Calculated properties

| crystal | symmetry | system | method | remark | result | expt. |
|---|---|---|---|---|---|---|
| TaSi3C4 | P3m1, #156 | - | DFT (PBEsol) | - | N(E) within ~0.4 eV of EF 0.156 states/eV per atom | - |
| W3AlC2 | P6_3/mmc, #194 | - | BLYP | - | N(E) within ~0.4 eV of EF 0.656 states/eV per atom | - |
| TiWAl2Co2 | Imm2 | - | DFT (PBE) | - | N(E) within ~0.4 eV of EF 1.169 states/eV per atom | - |
| Ruddlesden–Popper Sr3Ru2O7 | I4/mmm, #139 | - | DFT (PBEsol) | - | N(E) within ~0.4 eV of EF 0.473 states/eV per atom; spin polarization near EF -14.57 %; largest local magnetic moment (spin contribution) 1.164 Bohr magnetons | - |
| Sn2Si4C5Ge | Pm | +2.4% uniaxial strain along [100] | DFT (PBEsol) | - | N(E) within ~0.4 eV of EF 0.098 states/eV per atom; strain energy 4.509 meV atom⁻¹; uniaxial stress (tension positive) 4.628 GPa | - |
| Sn2Si6C5Ge3 | P3m1 | - | r2SCAN meta-GGA | - | N(E) within ~0.4 eV of EF 0.152 states/eV per atom | - |
| VO2(B) | C2/m, #12 | -3% [100] uniaxial strain | DFT-LDA | - | N(E) within ~0.4 eV of EF 0.513 states/eV per atom; spin polarization near EF 51.19 %; largest local magnetic moment (spin contribution) 0.770 Bohr magnetons | - |
| spinel CuGa2O4 | Fd-3m, #227 | - | MS2 | not the ground state; doubtful | N(E) within ~0.4 eV of EF 0.434 states/eV per atom | - |
| SnFeGe | Ima2 | no spin | LDA (VWN) | doubtful | N(E) within ~0.4 eV of EF 0.972 states/eV per atom | - |
| HfTi4Se10 | P-3m1, #164 | (0001) plane strained biaxially by +1.5% | LDA (VWN) | - | N(E) within ~0.4 eV of EF 0.313 states/eV per atom | - |
| K3NaCrCl6 | R-3m, #166 | - | r2SCAN meta-GGA | - | N(E) within ~0.4 eV of EF 0.241 states/eV per atom; spin polarization near EF 100 %; largest local magnetic moment (spin contribution) 3.769 Bohr magnetons | - |
| Pt4S3Se5 | P3m1 | +2.4% biaxial strain in the (0001) plane, other dimensions held | rev-vdW-DF2 | - | N(E) within ~0.4 eV of EF 0.265 states/eV per atom; strain energy 15.92 meV atom⁻¹; average in-plane stress (tensile positive) 5.261 GPa | - |
| HfNb3S8 | P2/m | - | PBE+D3(BJ) | - | N(E) within ~0.4 eV of EF 0.452 states/eV per atom; energy relative to the ordered P-3m1 structure 0.947 meV atom⁻¹ | - |
| HfSi5C4Ge2 | Pmm2, #25 | - | DFT (PBE) | doubtful: the average over energy may be far from the value at the Fermi level itself, and can even change the other way | N(E) within ~0.4 eV of EF 0.186 states/eV per atom | - |
| CoNi4Si10 | Immm, #71 | (010) plane strained biaxially by +1% | DFT (PBEsol) | doubtful: the average over energy may be far from the value at the Fermi level itself, and can even change the other way | N(E) within ~0.4 eV of EF 0.224 states/eV per atom | - |
| FePt3 | P4/mmm, #123 | at 1.5 GPa | r2SCAN meta-GGA | - | N(E) within ~0.4 eV of EF 0.702 states/eV per atom; largest local magnetic moment (spin contribution) 3.526 Bohr magnetons | FePt3 (Cu3Au type, Pm-3m) at ambient pressure: ordered moment 3.3 μB (for Fe, atomically ordered, neutron diffraction) |
| NiCo2Te4 | Fd-3m, #227 | - | DFT (PBEsol) | - | N(E) within ~0.4 eV of EF 0.414 states/eV per atom | - |
| MgMn6Ga6 | P6/mmm | - | DFT-LDA | - | N(E) within ~0.4 eV of EF 1.107 states/eV per atom; spin polarization near EF 34.58 %; largest local magnetic moment (spin contribution) 1.099 Bohr magnetons | - |
| CoAgNi | P3m1, #156 | -0.75% [0001] uniaxial strain | vdW-DF | doubtful | N(E) within ~0.4 eV of EF 1.202 states/eV per atom; largest local magnetic moment (spin contribution) 1.755 Bohr magnetons; strain energy 0.451 meV atom⁻¹; uniaxial stress (tension positive) -1.302 GPa | - |
| Sn4PtTe10 | P-3m1, #164 | at 8 GPa | DFT-LDA | - | N(E) within ~0.4 eV of EF 0.488 states/eV per atom | - |
| B2 MnZn | Pm-3m | - | RPBE | - | N(E) within ~0.4 eV of EF 0.551 states/eV per atom; largest local magnetic moment (spin contribution) 3.732 Bohr magnetons | Mn0.50Zn0.50 (alloy, β1, CsCl type, Pm-3m): ordered moment 3.4 μB (for Mn, canted, total Mn moment, neutron diffraction) |
| Ta3Nb5N8 | P3m1, #156 | (0001) plane strained biaxially by -3% | DFT (PBEsol) | - | N(E) within ~0.4 eV of EF 0.088 states/eV per atom; strain energy 51.20 meV atom⁻¹; average in-plane stress (tensile positive) -26.69 GPa | - |
| AlB3As4 | C2/m, #12 | - | DFT-LDA | - | N(E) within ~0.4 eV of EF 0.309 states/eV per atom | - |
| Pb3Hg3STe5 | Pmmm, #47 | - | vdW-DF-cx | doubtful | N(E) within ~0.4 eV of EF 0.342 states/eV per atom | - |
| WMo2N3 | C2/m, #12 | strained +5.4% in shear between [100] and [010] | r2SCAN meta-GGA | - | N(E) within ~0.4 eV of EF 0.451 states/eV per atom; strain energy 23.81 meV atom⁻¹; τ 14.11 GPa | - |
| Hf2ZrNbO8 | Pmm2 | +1.5% biaxial strain in the (001) plane, other dimensions held | DFT (PBEsol) | doubtful | N(E) within ~0.4 eV of EF 0.253 states/eV per atom | - |
| Pd12Sn3Sb | Pmm2, #25 | constrained to the Cu12Sn3Sb lattice | r2SCAN meta-GGA | - | N(E) within ~0.4 eV of EF 0.343 states/eV per atom | - |
| Si2SbAsTe5 | P3m1, #156 | ordered P3m1 structure with 10% unlike-atom pairs | DFT-LDA | - | N(E) within ~0.4 eV of EF 0.342 states/eV per atom | - |
| ThFe4Al8 | I4/mmm, #139 | - | DFT (PBEsol) | - | N(E) within ~0.4 eV of EF 0.582 states/eV per atom; spin polarization near EF -27.89 %; polycrystalline shear modulus in the Voigt-Reuss-Hill approximation 93.80 GPa; VRH Young's modulus 229.0 GPa; elastic stiffness constant C11 297.9 GPa; elastic stiffness constant C12 51.87 GPa | - |
| HfTaNbC3 | P-3m1, #164 | ordered P-3m1 structure with 0% unlike-atom pairs | DFT (PBE) | - | N(E) within ~0.4 eV of EF 0.284 states/eV per atom; energy relative to the ordered P3m1 structure 9.471 meV atom⁻¹ | - |
| Ta2WMoS8 | Cm, #8 | (001) plane strained biaxially by +0.8% | PBE+D3(BJ) | - | N(E) within ~0.4 eV of EF 0.411 states/eV per atom; strain energy 0.901 meV atom⁻¹; average in-plane stress (tensile positive) 1.034 GPa | - |
| CoPt | P6_3/mmc, #194 | FM state | TPSS | - | N(E) within ~0.4 eV of EF 1.056 states/eV per atom; spin polarization near EF -64.15 %; largest local magnetic moment (spin contribution) 1.891 Bohr magnetons | CoPt (CuAuI type, P4/mmm): ordered moment 1.6 μB (for Co, ordered) |